[LDA] anatase TiO2 with 1 Al for Ti and 1 interstitial H in 16 formula units, lowest arrangement found, stress-free, space group P1, the ideal anatase cell's axes a ≤ b (remark: not checked against measurements): lattice constant a = 3.737 Å, lattice constant b = 3.742 Å, lattice constant c = 9.438 Å, volume per formula unit = 33.00 Å³, largest deviation of a cell angle from 90° = 0.1 degrees
[LDA] Na-Ga codoped zincblende ZnO with 25% and 25% of the cations replaced, respectively, stress-free, Zn24Na12Ga12O48 SQS supercell, one configuration (remark: not checked against measurements): lattice constant a = 4.575 Å